InGaZnO₄ (amorphous, low density, 5.53 g/cm³), O atom (bonded to 1 Ga and 3 Zn; 4.00 Å from the defect) at interstitial H (charge +1; as a hydroxyl; nearest metals Zn at 2.4 Å, Zn at 2.4 Å, Zn at 2.4 Å, Ga at 2.4 Å and In at 2.7 Å) | LAK on r²SCAN geometries (remark: such values missed their lab check; a learned potential made the glass) | NQCC C_Q for ¹⁷O 3.84 MHz